Computed values

compound	space group	case	theory	remark	result
transition state of the gas-phase silylation Pt(CH3)2(cod) + SiH4 → Pt(SiH3)(CH3)(cod) + CH4	-	singlet path, step 2 of 2; cod: 1,5-cyclooctadiene	ωB97X-D3(BJ)	-	Mayer BO (C-Si, longer additional reactant–reactant bond) 0.12; q_Hirshfeld (first reactant fragment) 0.19 e
InGaZnO4 with an amorphous structure	-	In atom (bonded to 6 O at 2.09 to 2.25 Å), melt-quench model no. 3, without defects	r2SCAN	such values missed their lab check, which had only other elements; a learned potential made the glass	¹¹⁵In quadrupolar coupling constant C_Q 220 MHz; η (EFG) 0.45
CH3C(O)2CHC(C)O* + O* → CH3C(O)2CC(C)O* + OH* on Mo(110)	-	-	RPBE//rev-vdW-DF2	not checked against measurements	ΔEr (each adsorbed species calculated separately) 1.32 eV
α-cristobalite SiO2(101) slab terminated by 2.4 Me3SiO and 2.4 OH groups per nm² of surface	-	surface O atom (bonded to Si, and to Si of the adsorbate; 3.3 Å below the adsorbate-free surface's top heavy atom) beside the adsorbed product of the step O-H* + SiMe3(NMe2) → O-SiMe3* + HNMe2, surface concentration Γ = 0.61 nm⁻²	r2SCAN ΔSCF on r2SCAN+rVV10 geometries	its lab check passed, but had no case like this; one of several forms of this termination; the product may have lower forms	binding energy Eb of the oxygen 1s level with respect to the vacuum level of the surface without adsorbates (calibrated to one measured line) 536.67 eV; O 1s chemical shift referenced to the substrate's own O 1s line -0.60 eV; initial-state contribution to the O 1s core-level shift relative to the substrate peak -0.42 eV; core-hole screening contribution to the O 1s BE shift relative to the substrate signal -0.18 eV
gaseous RuI2(CO)	-	name: carbonyldiiodoruthenium	ωB97M-V//ωB97X-D3(BJ)	-	contribution of iodine 5p atomic orbitals to the molecular orbital that loses an electron on vertical ionization 67 %; contribution of ruthenium 4d atomic orbitals to the molecular orbital that loses an electron on vertical ionization 29 %; RMS radius of the orbital vacated by vertical ionization 2.5 angstrom
2H-WS2 (space group P63/mmc) doped with 2.3×10²¹ cm⁻³ bromine occupying 6.25% of the sulfur sites	-	bulk layered crystal, periodic array of neutral dopants, at the undoped r2SCAN+rVV10 lattice, site symmetry 3m	r2SCAN+rVV10	not checked against measurements	mean NN distance dNN of Br 2.653 angstrom; displacement of the Br atom from its ideal lattice site 0.28 angstrom; average bond length of the replaced host atom before doping 2.409 angstrom
an isolated pair of neutral Cu and Ge atoms	-	lowest electronic state found, relative to the separate atoms	scalar-relativistic PBE0	not checked against measurements	pair interaction energy at an interatomic distance of 0.6 Å 804.8 eV; pair interaction energy at an interatomic distance of 0.7 Å 465.9 eV; pair interaction energy at an interatomic distance of 0.8 Å 277.5 eV; pair interaction energy at an interatomic distance of 0.9 Å 166.5 eV; pair interaction energy at an interatomic distance of 1 Å 97.61 eV; pair interaction energy at an interatomic distance of 1.1 Å 58.21 eV
Ni2Si	Pnma	F trapped at a vacancy of Si, F next to 10 Ni, including the vacancy's formation, F taken from HF with release of H2, removed Si referred to the pure element	r2SCAN+rVV10 on rescaled r2SCAN geometries	not checked against measurements	solution energy E_sol excluding zero-point energy 3.87 eV; impurity solution energy after r2SCAN zero-point correction 3.79 eV